Q: What does rev-vdW-DF2 give for the reaction TiCpCl2* → TiCpCl* + Cl* on Si/Ti-terminated Ti5Si3(0001) (remark: this method missed its lab check; the program warned about an electronic state; an adsorbate's ring lies on the surface, and has nearly left its metal)?
A: The activation energy (Ea) relative to the adsorbed reactant state is 0.41 eV.

Task: estimate the rev-vdW-DF2 result for an ordered monolayer of the thiol C6H6S (R-SH → RS* + ½ H2, R = phenyl) on bare (0001) surface of θ-TaN ending in an Ta layer (packing density 3.84 molecules/nm², 2 per supercell) (remark: a ring has leant over, and binds through its carbons).
Answer: number of adsorbate–surface bonds averaged over the molecules 8.5 per molecule, average C–Ta bond length (molecule–surface) 2.47 Å and average S–Ta bond length (molecule–surface) 2.50 Å